aqueous conversion of [Fe(C6H4O2)(OH)(H2O)2]⁻ (distorted trigonal bipyramidal, quintet, ligand bound by 2 phenolic O) to [Fe(C6H4O2)(OH)]⁻ (trigonal planar, quintet, ligand bound by 2 phenolic O), balanced by liquid water; ligand, in any protonation state: catecholate
functional: r2SCAN-D4/SMD//B3LYP-D4 with no outer waters
remark: not checked against measurements
change in standard Gibbs free energy at 25 °C: 0.1 kJ mol⁻¹